Task: estimate the r2SCAN meta-GGA result for B2 ScCd (Pm-3m).
Answer: volume 21.8 Å³ per atom

Q: What does r²SCAN+rVV10 give for the (100) surface of tetragonal CdInAlS$_{4}$ (I-4)?
A: The ionization potential is 6.64 eV.

Q: What does r2SCAN meta-GGA give for Sc2CH2 (P-3m1)?
A: The energy of formation is -0.74 eV per atom.

Task: estimate the r2SCAN meta-GGA result for Ta2As4O11 (P-1).
Answer: energy of formation -1.98 eV per atom

Task: estimate the r2SCAN meta-GGA result for the (103) surface of orthorhombic GdAl$_{4}$ (Imma).
Answer: work function 4.11 eV

Task: estimate the RPBE result for orthorhombic MgRuB (Fddd).
Answer: adsorption energy of H less that of CO by RPBE 1.17 eV

Task: estimate the r2SCAN meta-GGA result for rhombohedral MgCN$_{2}$ (magnesium cyanamide) (R-3m).
Answer: bulk modulus 106 GPa

Task: estimate the r²SCAN+rVV10 result for tetragonal Cs$_{2}$HgGeTe$_{4}$ (I-42m).
Answer: elongation of the equilibrium shape 1.26, flatness of the equilibrium shape 1, share of the equilibrium shape on its main form of face 29 %, mean surface energy of the equilibrium shape 0.291 J/m², formation energy of a 5 nm particle -0.577 eV per atom and sphericity of the equilibrium shape 0.96

Q: What does HSE06 with spin-orbit coupling give for tetragonal SrCu$_{2}$As$_{2}$ (I4/mmm)?
A: The narrowing of HSE06's band gap by spin-orbit coupling is 0.00 eV.

Q: What does r2SCAN meta-GGA give for Ba3Er2O5Te (P4/mmm)?
A: The density is 6.96 g/cm³ and the energy above competing phases is 7 meV/atom.

Task: estimate the r²SCANh result for rhombohedral Ca$_{8}$YIn$_{15}$O$_{32}$ (R-3m).
Answer: volume 14.2 Å³ per atom

Q: What does RPBE give for the (110) surface of tetragonal KAlTe$_{2}$ (I4/mcm) (remark: on (110), next to Al and Te)?
A: The energy of H2's fragments side by side in RPBE is 1.02 eV.

Q: What does vdW-DF3-opt2 give for Ge3TeS2 (P3m1)?
A: The energy of formation is -0.21 eV per atom.

Q: What does r2SCAN meta-GGA give for Li3FeN2 (Ibam)?
A: The net moment is 0.00 μB per atom.

Q: What does an optimally tuned hybrid (PBE-based, with a spin-orbit correction) give for monoclinic Lu$_{6}$In$_{5}$BO$_{18}$ (Cm)?
A: The theoretical excess of the least direct gap over the band gap, by the optimally tuned hybrid is 0.36 eV.

Q: What does r²SCAN+rVV10 give for the (210) surface of perovskite potassium zinc fluoride?
A: The surface energy is 0.81 J/m².